Calculated properties

[rev-vdW-DF2] WMoTeS2Se, 2D sheet: energy of mixing from WMoS3Se and WMoTe3Se as such sheets = 30.18 meV/atom